Simulation summary

Q: What does r2SCAN+rVV10 give for the reaction Zn-O + CH3OH → Zn-OCH3 + H-O of one molecule with one Zn-O bond in Zn2SiO4 with an amorphous structure (at one 1.94 Å bond picked for a low transition state, with the attacked Zn bonded to 4 O, and the leaving O to 1 Si and 2 Zn at angles of 91° and 164° to the bond, at the transition state) (remark: a learned potential made the glass; other bonds change too; the attacked bond doesn't fully break)?
A: The separation between the Zn under attack and the departing O is 2.14 Å, the Zn–O distance (attacked atom to the molecule's O) is 2.39 Å, the internuclear distance r from the transferred H to the O of the attacking molecule is 1.40 Å and the distance of the transferred hydrogen atom from the leaving oxygen atom is 1.08 Å.

Q: What does HSE06 on r2SCAN+rVV10 geometries give for La,Cl-codoped polar orthorhombic Hf0.5Zr0.5O2 (Pca2₁) with La on 6.25% of cation sites and Cl on 3.12% of anion sites (fully relaxed, one Hf15Zr15La2O62Cl2 SQS, uniform shift-across (SA) switching path through Pbcm, O passing through the cation planes) (remark: not checked against measurements)?
A: The switching barrier Eb is 126.6 meV per formula unit.